* PdCu5 (C2/m): PBE lattice parameter a 13.38 Å, b-axis length 2.682 Å, c-axis length 4.477 Å, density 9.231 g/cm³, mean nearest-neighbor separation 2.568 Å, interaxial angle β in the conventional cell 108.2 degrees